Calculated properties

Pb7S5Se2(010) surface in P-1, #2, 8.5 Å film | HISS (remark: doubtful: it includes the strain energy of another functional's geometry) | surface energy: 0.4 J m-2
Pd8SbTe2 in C2/m, (100) surface, 14.2 Å film | PBEsol+DMFT | largest screened d-shell local moment in the paramagnetic phase: 0.019 μB | max. instantaneous d moment: 0.696 μB | mass enhancement factor: 1.041
YbZnPb, (10-10) surface slab, about 8 Å thick, with Cd for the outermost Zn | HSE06 | vacuum work function: 4.3 eV
Hf2MnIr in P4/mmm, #123 | r2SCAN+rVV10 | DOS near EF (about ±0.4 eV): 0.311 states/eV per atom